Calculated properties

Compound; Case; Theory; Remark; Gain in theoretical tensile strength over the clean boundary (negative if weakened) [%]
Bi substituting for Al at the Σ7 (321)[-111] symmetric tilt grain boundary in fcc Al; coverage of 1 Bi per 0.30 nm² of grain boundary, strained in tension perpendicular to the boundary at 0 K without Poisson contraction, 52-site bicrystal supercell with a smallest lateral dimension of 4.9 Å and boundaries separated by 14 Å; RPBE; "not checked against measurements; the boundary with Bi gave way in part first, so it may depend much on the loading steps"; -24.9
Re substituting for Mo at the Σ5 (310)[001] symmetric tilt grain boundary in bcc Mo; coverage of 1 Re per 0.31 nm² of grain boundary, strained in tension perpendicular to the boundary at 0 K without Poisson contraction, 52-site bicrystal supercell with a smallest lateral dimension of 5.2 Å and boundaries separated by 13 Å; GGA-PBEsol; "not checked against measurements; too small to tell from the scatter between runs"; -6.0
bcc W Σ3(111)[1-10] STGB (interstitial C at the boundary); coverage of 1 C per 0.17 nm² of grain boundary, strained in tension perpendicular to the boundary at 0 K without Poisson contraction, 30-site bicrystal supercell with a smallest lateral dimension of 4.5 Å and boundaries separated by 14 Å; GGA-PBEsol; "not checked against measurements; the boundary with C gave way in part first, so it may depend much on the loading steps; too small to tell from the scatter between runs"; 4.3
Zr substituting for Ni at the Σ9 (221)[1-10] symmetric tilt grain boundary in CsCl-type NiAl; one Zr atom per 0.25 nm² of boundary, pulled along its normal at 0 K with the lateral lattice held, 56-site bicrystal 4.0 Å across at its narrowest with boundaries 14 Å apart; r²SCAN; "not checked against measurements; a lower structure of the boundary may exist"; -29.4
substitutionally Sb-doped Σ5 (210)[001] symmetric tilt GB in fcc Cu; coverage of 1 Sb per 0.14 nm² of grain boundary, strained in tension perpendicular to the boundary at 0 K without Poisson contraction, 30-site bicrystal supercell with a smallest lateral dimension of 3.6 Å and boundaries separated by 12 Å; r²SCAN; not checked against measurements; -28.6
substitutionally Th-doped Σ5 (210)[001] symmetric tilt GB in fcc Ir; coverage of 1 Th per 0.17 nm² of grain boundary, strained in tension perpendicular to the boundary at 0 K without Poisson contraction, 30-site bicrystal supercell with a smallest lateral dimension of 3.9 Å and boundaries separated by 13 Å; r²SCAN; "not checked against measurements; the clean boundary gave way in part first, so it may depend much on the loading steps"; -23.9